First-principles data

| compound | case | method | remark | result |
|---|---|---|---|---|
| InGaZnO4 quenched into the amorphous state at 270 K ps⁻¹ | In atom (neighbours O at 2.06, 2.15, 2.19, 2.20, 2.21 and 2.37 Å; nearest metal Ga at 3.09 Å; 3.48 Å from the defect) at interstitial H (charge 0; as H on metal; nearest metals Zn at 1.7 Å, Ga at 2.4 Å, Zn at 2.5 Å, Ga at 2.8 Å and In at 3.0 Å) | LAK on r2SCAN geometries | a learned potential made the glass; the structure isn't a minimum in HSE06; this form is never the stable one in HSE06 | spin-up minus spin-down s-electron count in the atomic PAW sphere -0.002 electrons; p component of the local spin magnetization in the PAW sphere -0.002 electrons; d spin density integrated over the atom's PAW sphere 0.001 electrons |
| a-In-Zn-O (cation ratio In:Zn = 2:1) | O atom (neighbours Zn at 2.01 Å (which has 4 O), In at 2.09 Å (3 O), In at 2.19 Å (5 O), In at 2.40 Å (6 O); 4.26 Å from the defect) at an O vacancy (charge +1; the missing O was bonded to 1 In and 3 Zn; nearest metals Zn at 1.9 Å, Zn at 2.4 Å, In at 2.4 Å, Zn at 2.5 Å and In at 3.3 Å) | HSE06 on r2SCAN geometries | a learned potential made the glass; this form is never the stable one in HSE06 | spin-up minus spin-down s-electron count in the atomic PAW sphere 0.005 electrons; p component of the local spin magnetization in the PAW sphere 0.060 electrons |
| amorphous phase of In-Ga-Zn-O with 1:3:6 cation stoichiometry | O atom (neighbours Zn at 1.90 Å (which has 2 O), Zn at 2.08 Å (4 O), Zn at 2.12 Å (4 O), Zn at 2.18 Å (4 O), Zn at 2.23 Å (5 O); 3.05 Å from the defect) at an O vacancy (charge +1; the missing O was bonded to 1 Ga and 3 Zn; nearest metals Zn at 1.7 Å, Zn at 2.0 Å, Zn at 2.6 Å, Ga at 2.7 Å and Ga at 3.4 Å) | LAK on r2SCAN geometries | a learned potential made the glass; this form is never the stable one in HSE06 | spin-up minus spin-down s-electron count in the atomic PAW sphere 0.005 electrons; p component of the local spin magnetization in the PAW sphere 0.056 electrons |
| a-In-Zn-O (cation ratio In:Zn = 1:2) | In atom (neighbours O at 2.08, 2.09, 2.17, 2.23 and 2.28 Å; nearest metal Zn at 3.08 Å; 2.8 Å from the defect) at interstitial H (charge 0; as H on metal; nearest metals Zn at 1.7 Å, Zn at 1.8 Å, In at 2.8 Å, Zn at 2.9 Å and Zn at 3.3 Å) | LAK on r2SCAN geometries | a learned potential made the glass; the structure isn't a minimum in HSE06; this form is never the stable one in HSE06 | spin-up minus spin-down s-electron count in the atomic PAW sphere -0.002 electrons; p component of the local spin magnetization in the PAW sphere -0.003 electrons; d spin density integrated over the atom's PAW sphere -0.001 electrons |
| a-Ga-Zn-O (cation ratio Ga:Zn = 1:1) | Zn atom (neighbours O at 1.89, 1.99 and 2.00 Å; nearest metal Zn at 2.85 Å; 2.96 Å from the defect) at an O vacancy (charge +1; the missing O was bonded to 2 Ga and 1 Zn; nearest metals Ga at 1.7 Å, Ga at 2.9 Å, Zn at 3.0 Å, Ga at 3.0 Å and Ga at 3.7 Å) | HSE06 on r2SCAN geometries | a learned potential made the glass; this form is never the stable one in HSE06 | spin-up minus spin-down s-electron count in the atomic PAW sphere 0.001 electrons; p component of the local spin magnetization in the PAW sphere 0.000 electrons; d spin density integrated over the atom's PAW sphere 0.001 electrons |
| Ga2O3 (amorphous) | Ga atom (neighbours O at 1.85, 1.90, 1.98 and 2.24 Å; nearest metal Ga at 3.00 Å; 1.95 Å from the defect) with the most spin in its sphere at an O vacancy (charge +1; the missing O was bonded to 3 Ga; nearest metals Ga at 1.7 Å, Ga at 2.0 Å, Ga at 2.3 Å, Ga at 3.3 Å and Ga at 3.3 Å) | r2SCAN | a learned potential made the glass; this form is never the stable one in HSE06 | spin-up minus spin-down s-electron count in the atomic PAW sphere 0.082 electrons; p component of the local spin magnetization in the PAW sphere 0.087 electrons; d spin density integrated over the atom's PAW sphere 0.013 electrons |
| amorphous In-Ga-Zn oxide (In:Ga:Zn = 1:1:4) | O atom (neighbours Zn at 1.97 Å (which has 5 O), In at 2.09 Å (5 O), Zn at 2.10 Å (5 O), In at 2.22 Å (5 O); 2.57 Å from the defect) at interstitial H (charge 0; as H on metal; nearest metals Zn at 1.7 Å, In at 2.0 Å, Zn at 2.7 Å, In at 2.8 Å and Zn at 3.2 Å) | HSE06 on r2SCAN geometries | a learned potential made the glass; the structure isn't a minimum in HSE06; this form is never the stable one in HSE06 | spin-up minus spin-down s-electron count in the atomic PAW sphere 0.002 electrons; p component of the local spin magnetization in the PAW sphere 0.105 electrons |
| amorphous Ga-Zn oxide (Ga:Zn = 5:1) | Ga atom (neighbours O at 1.80, 1.85 and 1.87 Å; nearest metal Ga at 2.74 Å; 1.58 Å from the defect) at an O vacancy (charge +1; the missing O was bonded to 3 Ga and 1 Zn; nearest metals Ga at 1.6 Å, Ga at 1.9 Å, Zn at 2.6 Å, Ga at 2.8 Å and Ga at 3.6 Å) | HSE06 on r2SCAN geometries | a learned potential made the glass; this form is never the stable one in HSE06 | spin-up minus spin-down s-electron count in the atomic PAW sphere 0.037 electrons; p component of the local spin magnetization in the PAW sphere 0.076 electrons; d spin density integrated over the atom's PAW sphere 0.023 electrons |
| amorphous phase of In-Ga-Zn-O with 1:2:1 cation stoichiometry | O atom (neighbours Ga at 1.83 Å (which has 4 O), Ga at 1.91 Å (3 O), Ga at 1.92 Å (4 O); 2.87 Å from the defect) at an O vacancy (charge +1; the missing O was bonded to 2 Ga and 1 Zn; nearest metals Ga at 1.6 Å, Zn at 2.6 Å, Ga at 2.7 Å, Ga at 2.9 Å and Ga at 3.1 Å) | LAK on r2SCAN geometries | a learned potential made the glass; this form is never the stable one in HSE06 | spin-up minus spin-down s-electron count in the atomic PAW sphere 0.009 electrons; p component of the local spin magnetization in the PAW sphere 0.049 electrons |
| a-Ga-Zn-O (cation ratio Ga:Zn = 2:1) | O atom (neighbours Ga at 1.79 Å (which has 4 O), Ga at 1.85 Å (3 O), Zn at 1.95 Å (4 O); 2.83 Å from the defect) at an O vacancy holding one H (charge 0; as H on metal; the missing O was bonded to 2 Ga and 1 Zn; nearest metals Ga at 1.8 Å, Ga at 2.1 Å, Zn at 2.4 Å, Ga at 3.6 Å and Ga at 3.6 Å) | HSE06 on r2SCAN geometries | a learned potential made the glass; it may ionize in a larger cell; this form is never the stable one in HSE06 | spin-up minus spin-down s-electron count in the atomic PAW sphere 0.008 electrons; p component of the local spin magnetization in the PAW sphere 0.038 electrons |
| amorphous phase of In-Ga-Zn-O with 1:3:2 cation stoichiometry | Ga atom (neighbours O at 1.82, 1.84, 1.84 and 1.86 Å; nearest metal Zn at 2.99 Å; 4.45 Å from the defect) at an O vacancy (charge +1; the missing O was bonded to 2 Ga and 2 Zn; nearest metals Zn at 1.4 Å, Ga at 1.8 Å, Zn at 2.3 Å, Ga at 2.3 Å and Ga at 3.4 Å) | r2SCAN | a learned potential made the glass; this form is never the stable one in HSE06 | spin-up minus spin-down s-electron count in the atomic PAW sphere 0.003 electrons; p component of the local spin magnetization in the PAW sphere 0.002 electrons; d spin density integrated over the atom's PAW sphere 0.001 electrons |
| a-In-Ga-O (cation ratio In:Ga = 1:5) | O atom (neighbours Ga at 1.84 Å (which has 4 O), Ga at 1.99 Å (5 O), In at 2.19 Å (5 O); H at 1.93 Å; 1.93 Å from the defect) at interstitial H (charge 0; as H on metal; nearest metals Ga at 2.1 Å, Ga at 2.2 Å, Ga at 2.9 Å, Ga at 2.9 Å and In at 3.1 Å) | r2SCAN | a learned potential made the glass; the structure isn't a minimum in HSE06; this form is never the stable one in HSE06 | spin-up minus spin-down s-electron count in the atomic PAW sphere 0.009 electrons; p component of the local spin magnetization in the PAW sphere 0.173 electrons |